Simulation summary

Within HSE, hexagonal TaNiSi (tantalum nickel silicide) (space group No. 189) (cell parameters taken from ZrNiSi) is found to have a D(E) averaged from about 0.2 eV below to about 0.2 eV above EF of 0.495 states/eV per atom.
orthorhombic PbCdGeO4 (space group No. 26) ((100)-plane biaxial strain: +1.6%) was studied in AM05, where its theoretical Eg equals 0.00 eV.
CaLa2TiO6 (space group C2/m) was studied in r²SCAN, where its average volume per atom equals 13.6 Å³/atom.
Within PET-OMat-S (machine-learned potential), CdBeZn2S4 (space group P3m1) is found to have an E_form of -0.76 eV per atom.